Simulation summary

With r2SCAN+rVV10, we obtain for SnAs2 (Pbam) an E_f of -0.05 eV atom⁻¹. With DFT (r2SCAN), we obtain for NaC6 (Pmmm) an E_f of 0.03 eV atom⁻¹. Calculations on Cs2CdSn (P4_2/m) with r2SCAN+rVV10 yield an E_f of -0.25 eV atom⁻¹. With hybrid DFT (HSE06), we obtain for K2CaSi4 (Pmmn) an E_f of -0.12 eV atom⁻¹. Calculations on GaAlO2 (R-3m) with DFT (r2SCAN) yield an E_f of -2.41 eV atom⁻¹. Calculations on CoNi2Sb3 (R-3c) with DFT-LDA yield an E_f of -0.30 eV atom⁻¹. With hybrid DFT (HSE06), we obtain for Zn2SnSiAs4 (I-4) an E_f of -0.26 eV atom⁻¹. With DFT (PBEsol), we obtain for Mo3Si4 (I4/mmm) an E_f of -0.53 eV atom⁻¹. With DFT (r2SCAN), we obtain for double perovskite Ba2InNbO6 an E_f of -2.90 eV atom⁻¹. Calculations on Si5C2N4 (P6_3cm) with hybrid DFT (HSE06) yield an E_f of -0.83 eV atom⁻¹. With vdW-DF-cx, we obtain for TeS2 (P-3m1) an E_f of 0.02 eV atom⁻¹. With DFT (r2SCAN), we obtain for Ac4OsCI2 (P-3m1) an E_f of -0.72 eV atom⁻¹. Calculations on Zr3B2C2 (R-3m) with DFT (PBEsol) yield an E_f of -0.96 eV atom⁻¹. With hybrid DFT (HSE06), we obtain for SiTe2O8 (P2_1) an E_f of -1.23 eV atom⁻¹. With DFT (r2SCAN), we obtain for Mn2Ge (P-62m) an E_f of -0.18 eV atom⁻¹. With optB88-vdW, we obtain for B3AsSe2 (R3m) an E_f of -0.09 eV atom⁻¹. With r2SCAN+rVV10, we obtain for MgBe4Se4S (R3m) an E_f of -1.06 eV atom⁻¹. With DFT (r2SCAN), we obtain for GeSi2H4 (P2_1/c) an E_f of 0.03 eV atom⁻¹. With DFT-LDA, we obtain for ScHf3N4 (R-3m) an E_f of -2.20 eV atom⁻¹. Calculations on CaMg4O5 (R-3m) with DFT (r2SCAN) yield an E_f of -2.98 eV atom⁻¹. With DFT (r2SCAN), we obtain for NaCu2AsS4 (Pmn2_1) an E_f of -0.47 eV atom⁻¹. Calculations on CaCoN (P4_2/mmc) with DFT (r2SCAN) yield an E_f of -0.72 eV atom⁻¹. With r2SCAN+rVV10, we obtain for Co3Al2Ge (P-3m1) an E_f of -0.38 eV atom⁻¹. Calculations on MgHgCd2S4 (I-42m) with DFT (r2SCAN) yield an E_f of -0.86 eV atom⁻¹. Calculations on ThPt (Cmcm) with DFT (r2SCAN) yield an E_f of -1.31 eV atom⁻¹. With hybrid DFT (HSE06), we obtain for ThSn2O6 (C2/m) an E_f of -2.40 eV atom⁻¹. Calculations on Zn8Zr7TiN16 (Pm) with DFT (r2SCAN) yield an E_f of -1.07 eV atom⁻¹. Calculations on K3Cu5Se5 (Cmcm) with r2SCAN+rVV10 yield an E_f of -0.57 eV atom⁻¹. Calculations on Bi2O(SeO3)2 (P4_2/ncm) with r2SCAN+rVV10 yield an E_f of -1.14 eV atom⁻¹. With r2SCAN+rVV10, we obtain for In3BrCl3 (R3c) an E_f of -0.92 eV atom⁻¹. With DFT (r2SCAN), we obtain for YZnGe (P6_3/mmc) an E_f of -0.78 eV atom⁻¹. Calculations on Tl2Ni3IrTe6 (P-3m1) with r2SCAN+rVV10 yield an E_f of -0.25 eV atom⁻¹.